First-principles data

ordered CuIn0.5Al0.5O2 in Imm2, Mg atom occupying an Al lattice site, 1 in 4
functional: PBEsol
net spin magnetic moment per cell: 1 μ_B
largest on-site spin moment: 0.115 μ_B

InGa3AsSb3 in Cm, neutral Sb vacancy (next to 5 Ga and 2 Sb), 32-atom cell, from the pure elements
functional: PBEsol
formation energy E_f: 0.74 eV

Hf3Rh2NiGa3 in P-62m, (10-10) surface, 18.4 Å film
functional: HSE06
average DOS within approximately ±0.2 eV of the Fermi level: 0.387 states/eV per atom

SnCu3 in P6_3/mmc, Pd atom occupying a Sn lattice site, 1 in 6
functional: r²SCAN
average DOS within approximately ±0.4 eV of the Fermi level: 0.284 states/eV per atom

SnIn in I4_1/amd
functional: HSE06
calculated electronic band gap: 0.00 eV
experiment: SnIn (phase not stated): band gap = 0 eV (a metal, no gap)

Heusler AlCo2Nb, Bi atom occupying a Co lattice site, 1 in 16
functional: PBEsol
average DOS within approximately ±0.4 eV of the Fermi level: 0.700 states/eV per atom
spin polarisation near the Fermi level: -18.06 %
net spin magnetic moment per cell: 13.3 μ_B
largest on-site spin moment: 0.970 μ_B

InGa5Te4S2 in Cm, sheet, 2 layers
functional: HISS
remark: doubtful
conduction band minimum below the vacuum level: 3.70 eV

(10-10) Mo2FeKO8 surface in P-3m1, 4.9 Å film
functional: HSE06
remark: doubtful: the cell's symmetry or starting geometry may have kept it from a lower structure
largest on-site spin moment: 2.843 μ_B

(11-20) LuLiTe2 surface in P-3m1, 4.2 Å film
functional: LDA
calculated electronic band gap: 1.63 eV

BiScSe in P4/nmm
functional: MS-PBEl
average DOS within approximately ±0.4 eV of the Fermi level: 0.513 states/eV per atom

Ru5ZrSc4 in P4/mmm
functional: PET-OMAD-S (machine-learned potential)
volume per atom: 16.0 Å³ per atom

CsScTl2Cl6 in R3, neutral Cl vacancy (site 2 of 2), 30-atom cell
functional: PBEsol
average outward displacement of the defect's nearest neighbors: 0.166 Å
displacement d_max of the most displaced host atom: 1.334 Å

Ga4CuPt3Y2 in C222, Hf atom occupying an Y lattice site, 1 in 6
functional: PET-OMAD-S (machine-learned potential)
remark: doubtful: it relaxed to a cell whose proportions differ from the given one's by over 8%
ΔE_sub: 1.23 eV

Cr2PbK2O8 in R-3m, neutral O vacancy (site 1 of 2), 26-atom cell, from the pure elements
functional: HSE06
remark: doubtful: it includes the strain energy of another functional's geometry
formation energy E_f: 3.16 eV

Ni3Si4 in P-1, neutral Ni vacancy (10-fold site), 35-atom cell, Ni-rich
functional: mBEEF
remark: doubtful: it includes the strain energy of another functional's geometry
formation energy E_f: 1.93 eV

Sn4InTl3Ti4 in Cm
functional: PBEsol
average DOS within approximately ±0.4 eV of the Fermi level: 0.621 states/eV per atom